rhenium impurity at the CSL Σ3 (111)[1-10] symmetric tilt boundary in face-centred cubic copper (solute on the Cu site 2.1 Å away from the interface plane, boundary area of 0.66 nm² per solute atom) was studied in r2SCAN meta-GGA (remark: this method missed its lab check), where its solute binding energy relative to a substitutional site in bulk Cu, negative if bound equals 0.00 eV.

Within r2SCAN meta-GGA, antimony at the coincidence interface joining Cu(111) to bcc Ta(110) (on the most compressed Cu site, 1 solute/0.78 nm², 14:10 surface cells, twisted by 10.2°, Ta strained by 3.1% and -2.7% in plane) (remark: not checked against measurements; an idealized interface, with no sites tried inside the Ta) is found to have a solute binding energy relative to a substitutional site in bulk Cu, negative if bound of 0.12 eV.

Re at the Cu(111)/3C-SiC(111) coincidence interface with Si-terminated SiC (1 solute per 0.72 nm², 13:9 surface unit cell match, twist angle 13.9°, SiC strain -1.4% and -1.4%) was studied in r2SCAN meta-GGA (remark: not checked against measurements; an idealized interface, with no sites tried inside the SiC), where its min E_seg vs. substitutional solute in bulk Cu (E_seg < 0: segregation favored) equals -1.15 eV.

Cl at the coincidence boundary between Cu (111) and hexagonal wurtzite AlN (000-1) terminated by N (most stable interstitial site that displaces no host atom, one solute atom per 0.72 nm², matched at 13:9 surface cells, rotated by 13.9°, AlN strained by -2.2% and -2.2%) was studied in r2SCAN meta-GGA (remark: not checked against measurements; an idealized interface, with no sites tried inside the AlN; the cell's two interfaces act on each other across the thin layer; it's nearly two separate defects in one place; may depend strongly on the coverage), where its solute binding energy relative to a substitutional site in bulk Cu, negative if bound equals -1.19 eV.

Si at the coherent Cu(111)–2 ML h-BN interface (substituting on the most compressed Cu site, one solute atom per 0.66 nm², matched at 1:1 surface cells, rotated by 0°, BN strained by 0.7% and 0.7%) was studied in r2SCAN+rVV10 (remark: not checked against measurements; an idealized interface, with no sites tried inside the BN), where its solute binding energy relative to a substitutional site in bulk Cu, negative if bound equals 0.13 eV.

Y segregant at the N-terminated Cu(111)/TiN(111) coincidence interface (most open Cu site, solute density 1/0.66 nm⁻², coincidence cell 4:3, twist 30°, ε(TiN) = -2.4%, -2.4%) was studied in r2SCAN meta-GGA (remark: not checked against measurements; an idealized interface, with no sites tried inside the TiN; may depend strongly on the coverage; the two sides sheared, so it depends on the coverage), where its solute binding energy relative to a substitutional site in bulk Cu, negative if bound equals 0.11 eV.

Within r2SCAN+rVV10, Pd impurity at the coincidence-matched Cu(111)/bilayer-graphene heterointerface (solute replacing Cu at its most open site, area per solute 0.66 nm², 12:13 surface unit-cell matching, misorientation 16.1°, graphene ε = -1.5% / -1.5%) (remark: not checked against measurements; an idealized interface, with no sites tried inside the graphene) is found to have a solute binding energy relative to a substitutional site in bulk Cu, negative if bound of -0.23 eV.